DFT results

| crystal | symmetry | case | method | remark | result |
|---|---|---|---|---|---|
| reaction Ta(N(CH3)2)* + H* → Ta* + HN(CH3)2* on Si-terminated TaSi2(10-12) | - | - | harmonic transition-state theory on RPBE//rev-vdW-DF2 | the saddle is only one stage's, and another may be higher; DFT didn't follow the whole path | log10 of the forward rate constant in s⁻¹ (200 °C, per site at unit coverages) -7.7; log10 of the forward rate constant in s⁻¹ (300 °C, per site at unit coverages) -4.0; log10 of the forward rate constant in s⁻¹ (400 °C, per site at unit coverages) -1.5; log10 of the backward rate constant in s⁻¹ (300 °C, per site at unit coverages) 8.4 |
| zincblende SiGe | F-43m, no. 216 | carbon at an interstitial site (C_i), alloy with long-range order, defect charge -1, defect symmetry Cs | RPBE at r2SCAN's lattice | - | mean distance from C to 2 Si neighbours (for the defect's C, 64-site cell, one k-point) 1.781 Å |
| the reaction cyclo[CCCHCHCH]* → CHCHCHCC* on Mo(111) | - | - | RPBE//rev-vdW-DF2 | - | activation barrier from the adsorbed reactant 0.99 eV |
| bare TiN(100) slab | - | MoO2Cl2 adsorbed on a full inhibitor layer of aniline (bound by aniline → C6H6N* + ½ H2; 4.5 per nm²), 1.78 nm² periodic slab model | rev-vdW-DF2//r2SCAN+rVV10 | not checked against measurements; it binds more strongly between the inhibitors; its electronic state is in doubt | molecular adsorption energy (negative if bound) -0.35 eV |
| gas-phase reaction [IrCl(CO)2]2 → 2 IrCl(CO)2 | - | - | CCSD(T)//PBE0-D3(BJ) | not checked against measurements | dissociation enthalpy at 298 K 232.5 kJ/mol |
| P21/c HfO2 co-doped with 6.25% Al and 3.12% Ti on the cation sublattice, charge-compensated by vacancies on 1.56% of O sites | - | zero external stress, random alloy modelled by one Hf29Al2TiO63 SQS | r2SCAN+rVV10 | not checked against measurements | Hill bulk modulus 204 GPa; Hill shear modulus 90 GPa |
| m-ZrO2 | - | phosphorus replacing oxygen (P_O), at the 4e position, surrounded by 3 zirconium and 1 oxygen atoms averaging 2.21 Å away | HSE06 | the host's gap may be too narrow; not checked against measurements | transition level above valence band (+3/+1) 3.03 eV; transition level below conduction band (+3/+1) 2.24 eV; transition level above valence band (+1/-1) 3.54 eV; transition level below conduction band (+1/-1) 1.73 eV |
| gas-phase reaction HfCp2Cl2 + cyclo[NHSiH2NHSiH2] → Hf(cyclo[NSiH2NHSiH2])CpCl2 + CpH | - | second reactant: a molecular model of a silazane ring of two Si; surface modeled: silicon nitride | ωB97X-D3(BJ) | a structure keeps a stray imaginary mode | reaction entropy at 298 K and 1 bar 26.7 J/(mol K); zero-point contribution to the reaction enthalpy -5.7 kJ/mol |